First-principles data

rhombohedral Mg2SeTe (R-3m, No. 166) by MACE-MPA-0+D3(BJ) (machine-learned potential) -> shear modulus (Hill average) 36.40 GPa, Young's modulus (Hill average) 90.99 GPa, elastic constant C11 105.2 GPa, elastic constant C12 35.51 GPa, elastic constant C13 38.74 GPa, elastic constant C33 109.7 GPa
monoclinic SnPbGe3Si3 (Pm, No. 6) by PBEsol -> shear modulus (Hill average) 37.63 GPa, Young's modulus (Hill average) 93.84 GPa, highest zone-centre vibration of the computed cell 355.2 cm⁻¹, energy of mixing from Sn2Ge3Si3 and Pb2Ge3Si3 in the Amm2 structure 2.139 meV/atom, Poisson's ratio (Hill average) 0.247, longitudinal speed of sound in a polycrystal 4.630 km/s
orthorhombic Zr2NbIr2 (Immm, No. 71) by PET-OMat-S (machine-learned potential) -> shear modulus (Hill average) 50.50 GPa, Young's modulus (Hill average) 138.2 GPa, Poisson's ratio (Hill average) 0.369, longitudinal speed of sound in a polycrystal 4.628 km/s, transverse speed of sound in a polycrystal 2.110 km/s, elastic Debye temperature 263.9 K
monoclinic Sr2ZrSnO6 (Pm, No. 6) by PBEsol -> shear modulus (Hill average) 27.70 GPa, Young's modulus (Hill average) 73.41 GPa, Poisson's ratio (Hill average) 0.325, longitudinal speed of sound in a polycrystal 4.939 km/s, transverse speed of sound in a polycrystal 2.514 km/s
rhombohedral NaLi2MoF6 (R-3, No. 148) by MACE-MPA-0 (machine-learned potential) -> shear modulus (Hill average) 24.18 GPa, Young's modulus (Hill average) 62.39 GPa, elastic constant C11 80.95 GPa, elastic constant C12 27.67 GPa, elastic constant C13 32.19 GPa, elastic constant C33 104.9 GPa
BeZn2Ge3As6 (C2) by SevenNet-0 (machine-learned potential) -> shear modulus (Hill average) 19.25 GPa, Young's modulus (Hill average) 52.10 GPa, Poisson's ratio (Hill average) 0.353, longitudinal speed of sound in a polycrystal 4.124 km/s, transverse speed of sound in a polycrystal 1.964 km/s, elastic Debye temperature 233.4 K
monoclinic Hg3ZnSeTe3 (Cm, No. 8) by r2SCAN -> shear modulus (Hill average) 15.45 GPa, Young's modulus (Hill average) 41.46 GPa, Poisson's ratio (Hill average) 0.342, longitudinal speed of sound in a polycrystal 2.969 km/s, transverse speed of sound in a polycrystal 1.455 km/s, elastic Debye temperature 153.1 K
orthorhombic NiRh2 (Immm, No. 71) by MACE-MPA-0 (machine-learned potential) -> shear modulus (Hill average) 108.4 GPa, Young's modulus (Hill average) 283.5 GPa, Poisson's ratio (Hill average) 0.307, longitudinal speed of sound in a polycrystal 5.942 km/s, transverse speed of sound in a polycrystal 3.134 km/s, elastic Debye temperature 440.7 K